DFT results

Calculations on a surface In atom (bonded to 5 O, and to 2 O of the adsorbate; 1.5 Å below the adsorbate-free surface's top heavy atom) beside reacted hexafluoroacetylacetone (enol) (split into C5HF6O2 (on In) and H (on O)) on fluorinated bixbyite In2O3(111) surface (3.4 bridging F/nm²) (coverage 0.56 per nm²) with HSE06 ΔSCF on r2SCAN+rVV10 geometries (remark: its lab check passed, but had no case like this; its calibration, in a metal, may not carry over; other products may be lower) yield a core-level In 3d5/2 binding energy (from the vacuum level of the adsorbate-free surface, calibrated to one measured line) of 450.62 eV.